DFT results

When orthorhombic AsRu2S (No. 25) is calculated with PBEsol, the volume is 15 Å³/atom.